[PET-MAD-S 1.6+D3(BJ) (machine-learned potential)] ClF5Zr3, two-dimensional (2D) nanosheet (remark: doubtful: the cell and its end members may not have kept one structure): mixing enthalpy ΔH_mix with respect to ZrCl2 and ZrF2 in the same 2D structure = -20.02 meV/atom